{"formula": "Sc4Ru2ZnSn", "sg": "R-3m, #166", "xc": "r²SCAN", "number of electrons in occupied 5s states per Sn atom": 1.4, "EF-referenced center of mass of the occupied Sn 5s partial DOS [eV]": -8.26, "number of electrons in occupied 5p states per Sn atom": 3.2, "EF-referenced center of mass of the occupied Sn 5p partial DOS [eV]": -3.05}